First-principles data

[transition-state theory on r2SCAN+rVV10] bare copper(111), reaction Hf(NMe2)4 → Hf(NMe2)3* + NMe2* (Hf(NMe2)4 = tetrakis(dimethylamido)hafnium) at a full inhibitor layer of thiophene (bound by thiophene → C4H3S* + ½ H2; 4.7 per nm²), less one molecule per cell,, 1.48 nm² cell, gas at 10 Pa (remark: not checked against measurements; a surface atom is drawn up, over an unknown barrier; an unconfirmed saddle; the inhibitors move aside, over an unknown barrier; with estimated vibrations): log10(A / s⁻¹) for the reaction from the adsorbed state at 250 °C = 9.9, log10 of the surface reaction rate constant relative to the adsorbed state, k in s⁻¹, T = 250 °C = -10.5
[HSE06-D3(BJ)//r2SCAN+rVV10] glassy AlOF, reaction Al(NMe2)* + 2 F* → Al vacancy + AlF2(NMe2)(g) at a top Al atom (originally bonded to 4 F and 2 O), in a rebuilt form of the surface, 1.39 nm² cell (remark: not checked against measurements; one site of one small amorphous model): desorption energy of the etching product = 5.45 eV
[r2SCAN+rVV10] short-circuited VN(111)/HfO₂(111)/VN(111) capacitor with a ferroelectric Pca2_1 film and N-terminated electrodes, 6 cation planes thick, rock-salt VN strained to fit the film, abrupt single-domain model, polarization counted from cubic fluorite (remark: not checked against measurements; the electrode is strained by up to 7.3%; an electrode reconstructed; sensitive to the k-mesh; sensitive to spin): internal electric field along the film normal (positive along the polarization) = 1.4 MV/cm
[PBE0-D3(BJ)//ωB97X-D3(BJ)] gas-phase oxidative-addition pathway from Pt(CH₂CHCH₂)₂ + HI to PtH(CH₂CHCH₂)₂I (remark: the same calculation in ωB97M-V missed its lab check on transition metals' reaction enthalpies; a species has a lower, rearranged form): heat of reaction ΔH at 298 K = -32.0 kJ/mol
[r2SCAN meta-GGA] Ca₃Pb [Pm3̄m], r2SCAN structure (remark: its Fermi surface is small, so slight doping could change this greatly; it has a gap, or nearly one, in some functional, so may be no metal; the lattice has imaginary phonons at 295 K in one or more functionals): ρ₀λ product (constant mean free path approximation) = 559 ×10⁻¹⁶ Ω m²
[PW6B95-D3(BJ)//ωB97X-D3(BJ)] gas-phase ligand exchange Sc(MeCp)3 + AlH3 → ScH(MeCp)2 + AlH2(MeCp) (remark: not checked against measurements): heat of reaction ΔH at 298 K = 30.2 kJ/mol
[PBEsol ΔSCF on r2SCAN+rVV10 geometries] bare MgO(100), surface Mg atom (bonded to 5 O, and to Cl of the adsorbate; 0.1 Å above the adsorbate-free surface's top heavy atom; one of 3 alike) beside intact adsorbed BCl3, coverage 0.71 per nm² (remark: its lab check passed, but had no case like this; its calibration, in a metal, may not carry over; a bond of the surface opens): magnesium 2p3/2 ionisation energy referred to the adsorbate-free surface's vacuum level after calibration against a single measured line = 53.91 eV
[r2SCAN+rVV10] bare ruthenium(0001), reaction [CH3S]* + Hf(NMe2)4 → NMe2* + [CH3S]Hf(NMe2)3 (Hf(NMe2)4 = tetrakis(dimethylamido)hafnium) at a full inhibitor layer of methanethiol (bound by MeSH → CH3S* + ½ H2; 6.3 per nm²), 1.57 nm² cell: transition-state Bader charge of the reacting Ru atom = 0.23 e, transition-state Bader charge of the reacting S atom = -0.41 e, transition-state Bader charge of the reacting Hf atom = 2.36 e, transition-state Bader charge of the reacting N atom = -1.11 e
[ωB97M-V//ωB97X-D3(BJ)] gas-phase dissociative ionization e⁻ + Pt(MeCp)Me → Pt(MeCp)⁺ + CH3 + 2 e⁻ (remark: not checked against measurements; a ground state's spin is unsure): thermochemical threshold at 0 K = 9.59 eV
[LAK on r2SCAN geometries] amorphous InGaZnO4 of low density (4.75 g/cm³), In atom (bonded to 5 O; 3.69 Å from the defect) at interstitial H (charge +1; as a hydroxyl; nearest metals Ga at 2.4 Å, Ga at 2.6 Å, Zn at 2.7 Å, Zn at 2.9 Å and In at 3.2 Å) (remark: such values missed their lab check, which had only other elements; a learned potential made the glass; the sign means little, as η is near 1): quadrupole coupling constant C_Q of ¹¹⁵In = -273 MHz
[optB88-vdW//rev-vdW-DF2] NH₂(ads) → NH(ads) + H(ads) on Al-terminated Al₃Ta(110) (remark: not checked against measurements): energy change of the surface reaction, each species adsorbed on its own = 0.28 eV
[HISS] F on O's site in amorphous In-Ga oxide (In:Ga = 1:5), at an O site originally bonded to Ga at 1.85 Å, Ga at 1.85 Å, Ga at 1.89 Å, Fermi level at the conduction band minimum, against ½F2 and ½O2 (remark: a learned potential made the glass; not checked against measurements; one site in one model): energy required to form the defect in charge state +1 = 0.61 eV
[r2SCAN+rVV10] Pca2₁ HfO₂, (001) film at 0% biaxial strain (remark: not checked against measurements): mean static relative permittivity at constant strain = 20.9, static dielectric constant perpendicular to the film plane at constant strain = 21.3, direction-averaged optical permittivity = 4.73, clamped static relative permittivity along a (long axis) = 18.7, εb at fixed strain (static) = 22.8, low-frequency dielectric constant along [001], the polar axis, at constant strain = 21.3
[rev-vdW-DF2] Sc(C5H5)2Cl* + AlI₃* → Sc(C5H5)2* + AlClI₃* on Al₃Sc(111) (Al/Sc-terminated) (remark: further bonds break past the saddle): Sc–Cl distance in the transition state, breaking bond = 4.57 Å, Cl-Al separation at the saddle point for the nascent bond = 3.18 Å, magnitude of the TS imaginary frequency with the slab atoms held fixed = 68 cm^-1, net adsorbate charge at the transition state from Bader analysis = -1.30 e, ZPE correction to the forward barrier = -0.04 eV
[HSE06-D3(BJ)//r2SCAN+rVV10] AlN(101̄0) surface terminated by one NH₂ per top-layer Al and one H per top-layer N, reaction N-H* + ZrCp(NMe2)3 → N-Zr(C5H5)(NMe2)2* + HNMe2 (first ligand exchange), 0.93 nm² cell (remark: not checked against measurements; includes a rearrangement after desorption): E_des of the gaseous product = -0.34 eV
[RPBE//PBE0-D3(BJ)] gas-phase reaction Al(N(CH3)2)2(EtCp) → Al(cyclo[C(CH2CH2)CHCHCHCH])(N(CH3)2) + HN(CH3)2 (remark: the same calculation in ωB97M-V missed its lab check on main-group barriers; a bond opens before this saddle, over an unknown barrier): activation enthalpy at 298 K (one step) = 131.6 kJ/mol